Simulation summary

We ran GGA-PBEsol on AuGa₂ in Fm3̄m, cubic and found that its mean free path of electrons at room temperature is 11.35 nm.